Within r2SCAN+U, wolframite-type manganese molybdate(001) surface (terminated by O over O and MnMo) is found to have a moment within spheres of topmost atoms (Mn) of 4.08 μB. Sb on Ge's site in Na4GeO4 in P-1 was studied in r2SCAN with HSE06 band edges, where its unpaired electrons (charge +1) equals 0.00, its unpaired electrons (charge 0) equals 1 and its unpaired electrons (charge -1) equals 0.00. orthorhombic lithium titanyl phosphate(001) surface (terminated by a half-occupied layer of O over Ti, O, P, O, Li₂O₂, O, P, O, Ti and 4 O) was studied in r²SCAN, where its tensile surface stress averaged over directions equals 1.1 N/m. orthorhombic Sc3 Si5(031) surface in #43 (terminated by a half-occupied layer of Si over 2 Si) was studied in r²SCAN, where its work function equals 4.26 eV. orthorhombic Nd1 Pd1 Sn1 in #62 was studied in r²SCAN, where its energy of formation equals -0.97 eV/atom. A neutral vacancy on the Cu sublattice in monoclinic Cu5 Pt2 in #12 (Wyckoff 4i, x = 0.42, y = 0, z = 0.3, copper-rich growth) was studied in r²SCAN, where its defect formation energy equals 1.24 eV. Within r2SCAN with HSE06 band edges, Mg on Y's site in γ-Y2Si2O7 in P21/c (in the growth that favours it most) (remark: further charges may be stable) is found to have a formation energy with Fermi level at valence band top (charge 0) of 1.81 eV and a formation energy with Fermi level at valence band top (charge -1) of 3.51 eV. Within HSE, orthorhombic calcium titanate(010) surface in #62 (terminated by CaO over O, from the bulk band edges) is found to have an electron affinity of 1.18 eV. O diffusion via vacancies in rhombohedral yttrium oxyfluoride (q=+2) was studied in r²SCAN (remark: not checked against measurements), where its migration barrier (one hop, over the shortest distance, 2.78 Å) equals 0.83 eV. A Nb-for-Zn substitution in rhombohedral ZnInGaO₄ (indium gallium zinc oxide) in #160 was studied in r2SCAN with HSE06 band edges (remark: further charges may be stable), where its unpaired electrons (charge +3) equals 0.00 and its unpaired electrons (charge +2) equals 1. orthorhombic Bi1 O9 V3(010) surface in #20 (terminated by 2 O over 2 V, from the bulk band edges) was studied in HSE, where its electron affinity equals 5.79 eV. Within r2SCAN+U+rVV10, hexagonal Cs1 I3 Ni1(112̄0) surface in #194 (terminated by I over CsNiI) is found to have a moment within spheres of topmost atoms (Ni) of 1.55 μB. The (100) surface plane of orthorhombic MgSO₄ (magnesium sulfate) in #62 (terminated by O over S and 3 O, from the bulk band edges) was studied in r²SCAN, where its electron affinity equals 3.79 eV. Within r2SCAN with HSE06 band edges, Ca on C's site in 4H-SiC in P63mc (site 2b at 1/3 2/3 0.44) is found to have a transition level above valence band (+4/+3) of 0.41 eV, a transition level below conduction band (+4/+3) of 2.73 eV, a transition level above valence band (+3/+2) of 1.06 eV, a transition level below conduction band (+3/+2) of 2.08 eV, a transition level above valence band (0/-1) of 2.75 eV and a transition level below conduction band (0/-1) of 0.40 eV. Within HSE, cubic B6 O12 Te1 Zn4(100) surface in #217 (terminated by a half-occupied layer of B over 2 Zn, from the bulk band edges) is found to have an electron affinity of 2.33 eV. A vacancy on the H sublattice in cubic Co1 H6 K1 Sr1 in #216 (at the chemical potentials of the host's decomposition phases) was studied in r2SCAN with HSE06 band edges, where its formation energy with Fermi level at valence band top (charge +1) equals -1.42 eV, its formation energy with Fermi level at valence band top (charge 0) equals 0.71 eV and its formation energy with Fermi level at valence band top (charge -1) equals 5.02 eV. Cu in an interstitial position in anhydrite (calcium sulfate) in #63 was studied in r2SCAN with HSE06 band edges (remark: further charges may be stable), where its unpaired electrons (charge +2) equals 1, its unpaired electrons (charge +1) equals 0.00 and its unpaired electrons (charge -1) equals 0.00. The Ca–Ca complex (Ca(Al)–Ca(Al)) in α-alumina was studied in HSE, where its binding energy (positive if they attract) (Ca_Al(0) + Ca_Al(0) → Ca_Al–Ca_Al(0)) equals 0.94 eV, its binding energy (positive if they attract) (Ca_Al(-1) + Ca_Al(0) → Ca_Al–Ca_Al(-1)) equals 0.44 eV and its binding energy (positive if they attract) (Ca_Al(-1) + Ca_Al(-1) → Ca_Al–Ca_Al(-2)) equals -0.41 eV. A vacancy on the Sn sublattice in LiNbO3-type zinc metastannate was studied in r2SCAN with HSE06 band edges, where its zero phonon line (hole capture at charge 0) equals 1.63 eV, its relaxation energy (hole capture at charge 0) equals 0.67 eV, its emission peak if radiative (hole capture at charge 0) equals 0.96 eV and its emission width at 300 K (hole capture at charge 0) equals 0.46 eV. A Eu-for-Bi substitution in triclinic Bi4 O11 V2 in #2 (2i site at (0.25, 0.47, 0.66), under the growth conditions most favorable for the defect) was studied in r2SCAN with HSE06 band edges, where its formation energy with Fermi level in mid gap equals 0.21 eV. The (10-10) surface of Ba3Sr3As2P4 in P-62m (ending in Ba over 2 P, from the bulk band edges) was studied in HSE, where its ionization energy equals 2.85 eV. A N-for-O substitution in hafnon (hafnium silicate) was studied in r2SCAN with HSE06 band edges, where its emission width at 300 K (electron capture at charge 0) equals 0.71 eV. Br migration by the interstitial mechanism in CaF2 in Fm-3m (fluorite-type, charge -1) was studied in r²SCAN, where its migration barrier (within the (1 1 1) plane) equals 0.28 eV and its upper bound on the migration barrier (in all three dimensions) equals 0.45 eV. Within r²SCAN, cubic zinc nitride(111) surface (terminated by 3 Zn over 6 Zn, 3 Zn and 6 N) is found to have a surface energy of 0.87 J/m2.